First-principles data

LaAu2 [P6/mmm]; r2SCAN; computed energy gap: 0.0 eV
NaMgAlF6 [P21]; r2SCAN; computed energy gap: 8.3 eV